Simulation summary

Pd_Ni defect 0.7 Å beneath the Si-terminated (111) surface of NiSi<sub>2</sub> by rev-vdW-DF2 => height of Pd relative to the top atomic plane of the clean surface -0.53 Å, Pd off-centering distance 0.19 Å, Pd–Si nearest-neighbour distance 2.43 Å, Bader charge on Pd -1.15 e, largest host-lattice atomic displacement u<sub>max</sub> 0.16 Å
Pd substituting for one Co atom at a depth of 0.1 Å in Co/Si-terminated CoSi(100) by rev-vdW-DF2 => height of Pd relative to the top atomic plane of the clean surface 0.19 Å, Pd off-centering distance 0.25 Å, Pd–Si nearest-neighbour distance 2.42 Å, Pd–Co nearest-neighbour distance 2.78 Å, Bader charge on Pd -0.64 e, largest host-lattice atomic displacement u<sub>max</sub> 0.14 Å